Sn<sub>2</sub>AlAgBa (I-4m2) by r2SCAN → tin 5s occupation number per atom 1.4, centroid of the occupied Sn 5s PDOS (E<sub>F</sub> = 0) -7.94 eV, tin 5p occupation number per atom 3.3, centroid of the occupied Sn 5p PDOS (E<sub>F</sub> = 0) -2.92 eV
AlTa<sub>3</sub>C<sub>2</sub> MAX phase by r2SCAN → optical dielectric constant (real part, 633 nm) 21, imaginary part of the dielectric function at 633 nm 34